DFT results

Compound & Space group & System & Theory & Result \\
\hline
MoGeSi & Cmmm, No. 65 & - & MACE-MPA-0 (machine-learned potential) & G$_{VRH}$ 151.9 GPa; E$_{Hill}$ 357.9 GPa \\
potassium chloropalladite (K$_{2}$PdCl$_{4}$) & P4/mmm, No. 123 & neutral K vacancy, calculated in a cell of 28 atoms & WC & M$_{tot}$ per cell 0.999 μB; maximum local spin moment 0.127 μB \\